Calculated properties

When a two-dimensional structure of rhombohedral ScGeBiTe₄ (R3m, rhombohedral) (1 monolayer) is calculated with DFT-LDA, the formation energy is -0.47 eV/atom.
When trigonal Si₂SnC (P31m, trigonal) is calculated with GGA-PBEsol (remark: doubtful), the static dielectric constant is 18.2.
When a film with its surfaces parallel to the (111) planes of Rb₂S (approximately 9 Å thick, with Cs on the outermost Rb sites) is calculated with GGA-PBE, the mean distance to the nearest neighbour is 3.417 Å, the height between the outermost atoms is 7.247 Å and the distance from a replaced site to the nearest atom of the rest of the film is 3.470 Å.
We ran SevenNet-l3i5 (machine-learned potential) on monoclinic In₂AlAs₃ (Cm, monoclinic) and found that its volume is 27.6 Å³/atom.
When rhombohedral ordered GaP₀.₆As₀.₄ (R3m, rhombohedral) is calculated with GGA-PBEsol, the volume is 21.1 Å³/atom.
When δ-WN (112̄0) (film 5.7 angstroms in thickness) is calculated with PET-MAD-S 1.6 (machine-learned potential), the surface energy is 1.91 J/m2.
We ran GGA-PBE on monoclinic IrCoGeSi (100) (P2₁, monoclinic) (film 18.8 angstroms in thickness) and found that its work function is 4.61 eV.
We ran PBEsol+D3(BJ) on a two-dimensional structure of orthorhombic AuAlSe₂ (Pmn2₁, orthorhombic) (3-layer) (remark: doubtful) and found that its ionization potential is 5.14 eV.
When a neutral Os-on-Sb antisite in EuOs4Sb12 (Im-3) (34-atom cell) is calculated with GGA-PBE, the net spin moment of the cell is 13.28 μB and the largest spin moment on one atom is 6.818 μB.
When a sheet of BiSbSe2Te (R3m) (1 layer) is calculated with PBE0@PBE, the ionization potential is 6.20 eV.
We ran GGA-PBE on CdHg3Sb4S8Cl4 (Pm) and found that its volume is 25.1 Å³/atom.
We ran MACE-MPA-0 (machine-learned potential) on the point defect P_N (next to 3 Nb and 3 Ta) in hexagonal Ta₂NbN₃ (P6̄m2, hexagonal) (substituted fraction x = 1/12) and found that its substitution energy is 2.97 eV.